Formula & Symmetry & System & Theory & Remark & Emission bandwidth at 0 K for hole capture by a center of charge -2 [eV] \\
\hline
4H-carborundum & P6₃mc & carbon-oxygen pair (Cᵢ–Oᵢ), μ_tot(q = -1) = 1 μB, μ_tot(q = -2) = 0 μB & HSE06 hybrid DFT & such values missed their lab check & 0.35 \\